Compound & Space group & System & Theory & Remark & ²⁷Al isotropic hyperfine coupling constant [MHz] & Axial part b of the aluminum-27 hyperfine interaction (A∥ = A$_{iso}$ + 2b) [MHz] \\
\hline
wurtzite AlN & P63mc & P on N's site, charge +3, spin 1/2, about C1 symmetry, nucleus: Al with 4 N at 1.87 to 2.01 Å, 3.06 Å from the atom with the most spin & HSE06 hybrid DFT & a lower, rearranged state exists; the isotropic part lacks core polarization & 12.3 & 1.75 \\
corundum (Al$_2$O$_3$) & - & Al$_\text{i}$, charge -2, spin 1/2, about C3 symmetry, nucleus: Al with 6 O at 2.00 to 2.14 Å, 2.41 Å from the atom with the most spin & PBEsol on HSE06 geometries & the state is in doubt; the isotropic part lacks core polarization & 79.0 & 2.30 \\